According to a learned potential, on slabs that it relaxed and DFT didn't, LiNbO3-type ZnSnO3 [R3c] (face: (0 1 2)) has an area-weighted surface energy of the Wulff shape (MLIP-relaxed slabs, no DFT relaxation) of 1.80 J m-2, a surface area share of the dominant form in the equilibrium morphology (slabs relaxed by ML potential, not DFT) of 41 %, an equilibrium crystal shape (ECS) flatness (slabs relaxed by ML potential, not DFT) of 1, an elongation of the equilibrium crystal shape from slabs relaxed with a machine-learned potential rather than DFT of 1, a sphericity of the equilibrium crystal shape from slabs relaxed with a machine-learning potential rather than DFT of 0.96 and a proportion of the equilibrium habit covered by {012} faces, based on MLP-relaxed slabs without DFT re-relaxation of 0.00 %.

According to a learned potential, on slabs that it relaxed and DFT didn't, Mg2SiO4 [Fd-3m] has an area-weighted surface energy of the Wulff shape (MLIP-relaxed slabs, no DFT relaxation) of 1.80 J m-2, a surface area share of the dominant form in the equilibrium morphology (slabs relaxed by ML potential, not DFT) of 68 %, an equilibrium crystal shape (ECS) flatness (slabs relaxed by ML potential, not DFT) of 1, an elongation of the equilibrium crystal shape from slabs relaxed with a machine-learned potential rather than DFT of 1 and a sphericity of the equilibrium crystal shape from slabs relaxed with a machine-learning potential rather than DFT of 0.955.

At the a learned potential, on slabs that it relaxed and DFT didn't level, Ru2Ba3O7 [I4/mmm] shows an area-weighted surface energy of the Wulff shape (MLIP-relaxed slabs, no DFT relaxation) of 0.90 J m-2, a surface area share of the dominant form in the equilibrium morphology (slabs relaxed by ML potential, not DFT) of 51 %, an equilibrium crystal shape (ECS) flatness (slabs relaxed by ML potential, not DFT) of 1.94, an elongation of the equilibrium crystal shape from slabs relaxed with a machine-learned potential rather than DFT of 1 and a sphericity of the equilibrium crystal shape from slabs relaxed with a machine-learning potential rather than DFT of 0.82.

According to a learned potential, on slabs that it relaxed and DFT didn't, MgMnTi2O6 [R3] has an area-weighted surface energy of the Wulff shape (MLIP-relaxed slabs, no DFT relaxation) of 1.34 J m-2, a surface area share of the dominant form in the equilibrium morphology (slabs relaxed by ML potential, not DFT) of 37 %, an equilibrium crystal shape (ECS) flatness (slabs relaxed by ML potential, not DFT) of 1.33, an elongation of the equilibrium crystal shape from slabs relaxed with a machine-learned potential rather than DFT of 1 and a sphericity of the equilibrium crystal shape from slabs relaxed with a machine-learning potential rather than DFT of 0.94.

At the a learned potential, on slabs that it relaxed and DFT didn't level, WSn2O5 [P21/c] shows an area-weighted surface energy of the Wulff shape (MLIP-relaxed slabs, no DFT relaxation) of 0.27 J m-2, a surface area share of the dominant form in the equilibrium morphology (slabs relaxed by ML potential, not DFT) of 43 %, an equilibrium crystal shape (ECS) flatness (slabs relaxed by ML potential, not DFT) of 1.35, an elongation of the equilibrium crystal shape from slabs relaxed with a machine-learned potential rather than DFT of 2.42 and a sphericity of the equilibrium crystal shape from slabs relaxed with a machine-learning potential rather than DFT of 0.78.

At the a learned potential, on slabs that it relaxed and DFT didn't level, CdZr [P4/mmm] shows an area-weighted surface energy of the Wulff shape (MLIP-relaxed slabs, no DFT relaxation) of 1.75 J m-2, a surface area share of the dominant form in the equilibrium morphology (slabs relaxed by ML potential, not DFT) of 38 %, an equilibrium crystal shape (ECS) flatness (slabs relaxed by ML potential, not DFT) of 1, an elongation of the equilibrium crystal shape from slabs relaxed with a machine-learned potential rather than DFT of 1.02 and a sphericity of the equilibrium crystal shape from slabs relaxed with a machine-learning potential rather than DFT of 0.97.

At the a learned potential, on slabs that it relaxed and DFT didn't level, Ti6Co7 [R-3m] shows an area-weighted surface energy of the Wulff shape (MLIP-relaxed slabs, no DFT relaxation) of 2.68 J m-2, a surface area share of the dominant form in the equilibrium morphology (slabs relaxed by ML potential, not DFT) of 9 %, an equilibrium crystal shape (ECS) flatness (slabs relaxed by ML potential, not DFT) of 1.047, an elongation of the equilibrium crystal shape from slabs relaxed with a machine-learned potential rather than DFT of 1 and a sphericity of the equilibrium crystal shape from slabs relaxed with a machine-learning potential rather than DFT of 0.99.

According to a learned potential, on slabs that it relaxed and DFT didn't, Nb3FeS6 [P6322] has an area-weighted surface energy of the Wulff shape (MLIP-relaxed slabs, no DFT relaxation) of 1.25 J m-2, a surface area share of the dominant form in the equilibrium morphology (slabs relaxed by ML potential, not DFT) of 29 %, an equilibrium crystal shape (ECS) flatness (slabs relaxed by ML potential, not DFT) of 1.701, an elongation of the equilibrium crystal shape from slabs relaxed with a machine-learned potential rather than DFT of 1 and a sphericity of the equilibrium crystal shape from slabs relaxed with a machine-learning potential rather than DFT of 0.92.

At the a learned potential, on slabs that it relaxed and DFT didn't level, SnHf15O32 [P1] shows an area-weighted surface energy of the Wulff shape (MLIP-relaxed slabs, no DFT relaxation) of 1.56 J m-2, a surface area share of the dominant form in the equilibrium morphology (slabs relaxed by ML potential, not DFT) of 25 %, an equilibrium crystal shape (ECS) flatness (slabs relaxed by ML potential, not DFT) of 1.11, an elongation of the equilibrium crystal shape from slabs relaxed with a machine-learned potential rather than DFT of 1.03 and a sphericity of the equilibrium crystal shape from slabs relaxed with a machine-learning potential rather than DFT of 0.886.

According to a learned potential, on slabs that it relaxed and DFT didn't, AuTi5N4 [P63/mmc] has an area-weighted surface energy of the Wulff shape (MLIP-relaxed slabs, no DFT relaxation) of 2.39 J m-2, a surface area share of the dominant form in the equilibrium morphology (slabs relaxed by ML potential, not DFT) of 31.1 %, an equilibrium crystal shape (ECS) flatness (slabs relaxed by ML potential, not DFT) of 1.04, an elongation of the equilibrium crystal shape from slabs relaxed with a machine-learned potential rather than DFT of 1 and a sphericity of the equilibrium crystal shape from slabs relaxed with a machine-learning potential rather than DFT of 0.95.

According to a learned potential, on slabs that it relaxed and DFT didn't, ScBaO3 [Pm-3m] has an area-weighted surface energy of the Wulff shape (MLIP-relaxed slabs, no DFT relaxation) of 0.394 J m-2, a surface area share of the dominant form in the equilibrium morphology (slabs relaxed by ML potential, not DFT) of 100 %, an equilibrium crystal shape (ECS) flatness (slabs relaxed by ML potential, not DFT) of 1, an elongation of the equilibrium crystal shape from slabs relaxed with a machine-learned potential rather than DFT of 1 and a sphericity of the equilibrium crystal shape from slabs relaxed with a machine-learning potential rather than DFT of 0.90.

At the a learned potential, on slabs that it relaxed and DFT didn't level, Ga5CuSe8 [P-42m] shows an area-weighted surface energy of the Wulff shape (MLIP-relaxed slabs, no DFT relaxation) of 0.57 J m-2, a surface area share of the dominant form in the equilibrium morphology (slabs relaxed by ML potential, not DFT) of 37 %, an equilibrium crystal shape (ECS) flatness (slabs relaxed by ML potential, not DFT) of 1.764, an elongation of the equilibrium crystal shape from slabs relaxed with a machine-learned potential rather than DFT of 1 and a sphericity of the equilibrium crystal shape from slabs relaxed with a machine-learning potential rather than DFT of 0.90.

According to a learned potential, on slabs that it relaxed and DFT didn't, Li2CuO2 [Immm] has an area-weighted surface energy of the Wulff shape (MLIP-relaxed slabs, no DFT relaxation) of 0.795 J m-2, a surface area share of the dominant form in the equilibrium morphology (slabs relaxed by ML potential, not DFT) of 53 %, an equilibrium crystal shape (ECS) flatness (slabs relaxed by ML potential, not DFT) of 1.42, an elongation of the equilibrium crystal shape from slabs relaxed with a machine-learned potential rather than DFT of 1.15 and a sphericity of the equilibrium crystal shape from slabs relaxed with a machine-learning potential rather than DFT of 0.83.

At the a learned potential, on slabs that it relaxed and DFT didn't level, La4Ba3O9 [R3] shows an area-weighted surface energy of the Wulff shape (MLIP-relaxed slabs, no DFT relaxation) of 0.97 J m-2, a surface area share of the dominant form in the equilibrium morphology (slabs relaxed by ML potential, not DFT) of 28 %, an equilibrium crystal shape (ECS) flatness (slabs relaxed by ML potential, not DFT) of 1, an elongation of the equilibrium crystal shape from slabs relaxed with a machine-learned potential rather than DFT of 1.02 and a sphericity of the equilibrium crystal shape from slabs relaxed with a machine-learning potential rather than DFT of 0.954.

At the a learned potential, on slabs that it relaxed and DFT didn't level, GaAuTi6 [Pm-3] shows an area-weighted surface energy of the Wulff shape (MLIP-relaxed slabs, no DFT relaxation) of 2.32 J m-2, a surface area share of the dominant form in the equilibrium morphology (slabs relaxed by ML potential, not DFT) of 46 %, an equilibrium crystal shape (ECS) flatness (slabs relaxed by ML potential, not DFT) of 1, an elongation of the equilibrium crystal shape from slabs relaxed with a machine-learned potential rather than DFT of 1 and a sphericity of the equilibrium crystal shape from slabs relaxed with a machine-learning potential rather than DFT of 0.98.

At the a learned potential, on slabs that it relaxed and DFT didn't level, TiSrSi2O7 [Cmcm] shows an area-weighted surface energy of the Wulff shape (MLIP-relaxed slabs, no DFT relaxation) of 0.91 J m-2, a surface area share of the dominant form in the equilibrium morphology (slabs relaxed by ML potential, not DFT) of 53 %, an equilibrium crystal shape (ECS) flatness (slabs relaxed by ML potential, not DFT) of 2.22, an elongation of the equilibrium crystal shape from slabs relaxed with a machine-learned potential rather than DFT of 1.198 and a sphericity of the equilibrium crystal shape from slabs relaxed with a machine-learning potential rather than DFT of 0.79.

According to a learned potential, on slabs that it relaxed and DFT didn't, MoZnN2 [P63mc] (face: (0 0 1)) has an area-weighted surface energy of the Wulff shape (MLIP-relaxed slabs, no DFT relaxation) of 2.53 J m-2, a surface area share of the dominant form in the equilibrium morphology (slabs relaxed by ML potential, not DFT) of 30 %, an equilibrium crystal shape (ECS) flatness (slabs relaxed by ML potential, not DFT) of 1.16, an elongation of the equilibrium crystal shape from slabs relaxed with a machine-learned potential rather than DFT of 1, a sphericity of the equilibrium crystal shape from slabs relaxed with a machine-learning potential rather than DFT of 0.96 and a proportion of the equilibrium habit covered by {001} faces, based on MLP-relaxed slabs without DFT re-relaxation of 18 %.

At the a learned potential, on slabs that it relaxed and DFT didn't level, Sr4V3O10 [I4/mmm] shows an area-weighted surface energy of the Wulff shape (MLIP-relaxed slabs, no DFT relaxation) of 1.064 J m-2, a surface area share of the dominant form in the equilibrium morphology (slabs relaxed by ML potential, not DFT) of 40 %, an equilibrium crystal shape (ECS) flatness (slabs relaxed by ML potential, not DFT) of 1.3, an elongation of the equilibrium crystal shape from slabs relaxed with a machine-learned potential rather than DFT of 1 and a sphericity of the equilibrium crystal shape from slabs relaxed with a machine-learning potential rather than DFT of 0.88.

At the a learned potential, on slabs that it relaxed and DFT didn't level, SbSi4Te5 [Immm] shows an area-weighted surface energy of the Wulff shape (MLIP-relaxed slabs, no DFT relaxation) of 0.31 J m-2, a surface area share of the dominant form in the equilibrium morphology (slabs relaxed by ML potential, not DFT) of 36 %, an equilibrium crystal shape (ECS) flatness (slabs relaxed by ML potential, not DFT) of 1.238, an elongation of the equilibrium crystal shape from slabs relaxed with a machine-learned potential rather than DFT of 1.01 and a sphericity of the equilibrium crystal shape from slabs relaxed with a machine-learning potential rather than DFT of 0.95.

According to a learned potential, on slabs that it relaxed and DFT didn't, NaCu2O2 [Pnma] has an area-weighted surface energy of the Wulff shape (MLIP-relaxed slabs, no DFT relaxation) of 0.548 J m-2, a surface area share of the dominant form in the equilibrium morphology (slabs relaxed by ML potential, not DFT) of 50 %, an equilibrium crystal shape (ECS) flatness (slabs relaxed by ML potential, not DFT) of 1.95, an elongation of the equilibrium crystal shape from slabs relaxed with a machine-learned potential rather than DFT of 1.05 and a sphericity of the equilibrium crystal shape from slabs relaxed with a machine-learning potential rather than DFT of 0.76.

According to a learned potential, on slabs that it relaxed and DFT didn't, Al3Pd [P21/m] has an area-weighted surface energy of the Wulff shape (MLIP-relaxed slabs, no DFT relaxation) of 1.35 J m-2, a surface area share of the dominant form in the equilibrium morphology (slabs relaxed by ML potential, not DFT) of 11 %, an equilibrium crystal shape (ECS) flatness (slabs relaxed by ML potential, not DFT) of 1.14, an elongation of the equilibrium crystal shape from slabs relaxed with a machine-learned potential rather than DFT of 1.03 and a sphericity of the equilibrium crystal shape from slabs relaxed with a machine-learning potential rather than DFT of 0.97.

According to a learned potential, on slabs that it relaxed and DFT didn't, ZrCuNaSe3 [Pnma] has an area-weighted surface energy of the Wulff shape (MLIP-relaxed slabs, no DFT relaxation) of 0.516 J m-2, a surface area share of the dominant form in the equilibrium morphology (slabs relaxed by ML potential, not DFT) of 29 %, an equilibrium crystal shape (ECS) flatness (slabs relaxed by ML potential, not DFT) of 1.51, an elongation of the equilibrium crystal shape from slabs relaxed with a machine-learned potential rather than DFT of 1.12 and a sphericity of the equilibrium crystal shape from slabs relaxed with a machine-learning potential rather than DFT of 0.91.

According to a learned potential, on slabs that it relaxed and DFT didn't, chalcopyrite SnZnSb2 (face: (0 0 1)) has an area-weighted surface energy of the Wulff shape (MLIP-relaxed slabs, no DFT relaxation) of 0.70 J m-2, a surface area share of the dominant form in the equilibrium morphology (slabs relaxed by ML potential, not DFT) of 35 %, an equilibrium crystal shape (ECS) flatness (slabs relaxed by ML potential, not DFT) of 1, an elongation of the equilibrium crystal shape from slabs relaxed with a machine-learned potential rather than DFT of 1.06, a sphericity of the equilibrium crystal shape from slabs relaxed with a machine-learning potential rather than DFT of 0.97 and a proportion of the equilibrium habit covered by {001} faces, based on MLP-relaxed slabs without DFT re-relaxation of 4 %.

According to a learned potential, on slabs that it relaxed and DFT didn't, Sn4TiO10 [P-1] has an area-weighted surface energy of the Wulff shape (MLIP-relaxed slabs, no DFT relaxation) of 1.55 J m-2, a surface area share of the dominant form in the equilibrium morphology (slabs relaxed by ML potential, not DFT) of 24 %, an equilibrium crystal shape (ECS) flatness (slabs relaxed by ML potential, not DFT) of 1.11, an elongation of the equilibrium crystal shape from slabs relaxed with a machine-learned potential rather than DFT of 1.25 and a sphericity of the equilibrium crystal shape from slabs relaxed with a machine-learning potential rather than DFT of 0.92.